Calculated properties

- GaIn$_3$As$_2$Sb$_2$ [Pmm2], Sb-site Bi (BiSb), 1 out of 8: PET-MAD-S 1.6 (machine-learned potential) substitution energy 0.41 eV
- Nb$_2$C [P$\bar{3}$m1], Nb-site Ru (RuNb), 1 out of 18: DFT-r2SCAN substitution energy 1.31 eV
- CuPdHf$_6$ [C2/m], Cu-site Cd (CdCu), 1 out of 4: DFT-PBEsol substitution energy 0.40 eV
- Co2AuCu3Sn6 [P312], Ni substituting for Co (next to 2 Cu and 6 Sn), 1 in 6: DFT-HSE06 (remark: doubtful: it includes the strain energy of another functional's geometry) substitution energy -0.98 eV
- fcc VH$_2$, vanadium-site W (W$_\text{V}$), 1 out of 16: DFT-PBEsol substitution energy 1.43 eV
- NbLiO$_2$ [P6$_3$/mmc], Nb-site Sb (SbNb), 1 out of 8: SCAN+rVV10 (remark: doubtful: it includes the strain energy of another functional's geometry) substitution energy 6.78 eV
- AlMoV$_4$ [P4/mmm], Al-site Tl (Tl$_\text{Al}$), 1 out of 4: vdW-DF-C09 (remark: doubtful: it includes the strain energy of another functional's geometry) substitution energy 1.69 eV
- Co$_8$MoTaTi$_2$ [Pmm2], Ti-site Hf (HfTi) (next to 12 Co, 2 Ta and 2 Ti), 1 out of 4: vdW-DF2 (remark: doubtful: it includes the strain energy of another functional's geometry) substitution energy -0.23 eV
- AgRh$_5$La$_8$ [I$\bar{4}$], La-site Zr (ZrLa) (next to 1 Ag and 2 Rh), 1 out of 16: DFT-PBEsol (remark: doubtful) substitution energy 0.56 eV
- SnGe [P$\bar{1}$], Sn-site Sb (SbSn) (site 2 of 3), 1 out of 12: r2SCAN+SOC (remark: doubtful: it includes the strain energy of another functional's geometry) substitution energy 0.49 eV
- thortveitite-type In$_2$Si$_2$O$_7$, In-site Se (SeIn), 1 out of 6: vdW-DF2 (remark: doubtful: it includes the strain energy of another functional's geometry) substitution energy 5.00 eV
- wolframite-type NbScO$_4$ [P2/c], Nb-site Bi (BiNb), 1 out of 4: r2SCAN+D3(BJ)-ATM substitution energy 7.34 eV
- AlPt$_5$ [Cmmm], Pt-site Au (AuPt) (site 1 of 3), 1 out of 30: r2SCAN+rVV10 (remark: doubtful: it includes the strain energy of another functional's geometry) substitution energy 0.64 eV
- Tb2NiAs2 [P6_3/mmc, No. 194], Cu replacing Ni, sublattice concentration 1/6: DFT-PBEsol substitution energy 0.35 eV
- Na$_4$GeO$_4$ [P$\bar{1}$], O-site H (HO) (site 2 of 4), 1 out of 16: DFT (LDA) (remark: doubtful: it includes the strain energy of another functional's geometry) substitution energy 5.41 eV
- Sn$_3$AuSb$_2$ [I4/mmm], Sn-site Ge (GeSn) (next to 4 Au and 2 Sb), 1 out of 15: DFT-PBEsol substitution energy 0.74 eV